Calculated properties

LaCuSe2 (space group P21/c)
functional: r2SCAN+rVV10
elastic constant (C11): 107 GPa
elastic constant (C12): 52.7 GPa
elastic constant (C13): 58.4 GPa
elastic constant (C22): 75.4 GPa
elastic constant (C23): 50.7 GPa
elastic constant (C33): 159 GPa

Rb3NaRu2O8 (space group P-3m1)
functional: HSE06 hybrid DFT
computed least direct gap: 2.63 eV

YSr2TlCl8 (space group P2/m)
functional: r2SCAN+rVV10
nearest neighbours (Y–Cl): 2.62 Å
nearest neighbours (Sr–Cl): 2.83 Å
nearest neighbours (Tl–Cl): 3.02 Å

Tl5Na3 (space group I4/mmm)
functional: r2SCAN meta-GGA
volume: 28 Å³/atom

Ba2AlF7 (space group C2/c)
functional: r2SCAN meta-GGA
bulk modulus: 54 GPa

C8H22I6N2 (space group P-1)
functional: r2SCAN with spin–orbit coupling
valence spin splitting: 0.00 meV
valence spin splitting coefficient α: 0.00 eV Å
conduction spin splitting: 0.00 meV
conduction spin splitting coefficient α: 0.00 eV Å

InCr4S8 (space group F-43m)
functional: r2SCAN meta-GGA
colour CIELAB (L*): 61
colour CIELAB (a*): -3
colour CIELAB (b*): 0.00
colour CIELAB (C*): 3

TiGa2F8 (space group C2/m)
functional: r2SCAN+U
mean electron effective mass: 5.80 m_e

NpYK2O6 (space group Fm-3m)
functional: r2SCAN meta-GGA
mean Bader charge (K): 0.86 e
mean Bader charge (Y): 2.26 e
mean Bader charge (Np): 2.94 e
mean Bader charge (O): -1.15 e

InAgMg (space group P-62m)
functional: r2SCAN meta-GGA
mean Bader basin volume (Mg): 6.9 Å³
mean Bader basin volume (Ag): 26.9 Å³
mean Bader basin volume (In): 27.1 Å³

Ho5Si3C (space group P63/mcm)
functional: r2SCAN meta-GGA
states at the Fermi level per eV per atom of its element (Ho 5d): 0.68
states at the Fermi level per eV per atom of its element (Si 3p): 0.64
states at the Fermi level per eV per atom of its element (C 2p): 0.76

RuLiNaF6 (space group C2/c)
functional: r2SCAN meta-GGA
other spins edge below the valence band top: 0.71 eV
other spins edge above the conduction band bottom: 1.83 eV